DFT results

Formula & Case & Method & Remark & log10(kf/s⁻¹) at 200 °C & log10(kf/s⁻¹) at 300 °C & log10(kf/s⁻¹) at 400 °C \\
\hline
HCHO* → HCO* + H* on Rh(111) already carrying 11.9 × 10¹⁴ F adatoms/cm² & 1.01 nm² cell & harmonic transition-state theory on RPBE//rev-vdW-DF2 & the barrier may be too high, as the path starts above the reactants' lowest state; only an estimate, as no saddle converged & -2.7 & 0.1 & 2.1 \\
elementary step AlH(CH3)2* → AlH(CH3)* + CH3* over the Al/Co termination of CoAl(110) after deposition of 14.3 Al atoms per nm² & 0.91 nm² cell & harmonic transition-state theory on rev-vdW-DF2 & this method missed its lab check on clean surfaces' barriers; it may split as it lands & 11.5 & 11.7 & 11.9 \\